Calculated properties

DFT-r2SCAN run on HfTa₂Ru₂B₂ (Cmmm, no. 65) finished: formation energy from the elements = -0.75 eV/atom
DFT-r2SCAN run on EuRhB (P4/nmm) finished: mass density = 7.47 g/cc, formation energy ΔEcp relative to the most competing phases = 55 meV atom⁻¹, cohesive energy Ec = 5.15 eV/atom, total DOS at the Fermi energy = 0.68 per eV per atom
DFT-r2SCAN run on Ga₂HfTe₄ (P6₃/mmc, no. 194) finished: calculated bandgap = 0.20 eV
DFT-r2SCAN run on TiMnCo3Sn2 (R3m) finished: mass density = 8.12 g/cc, cohesive energy Ec = 4.29 eV/atom, total DOS at the Fermi energy = 0.30 per eV per atom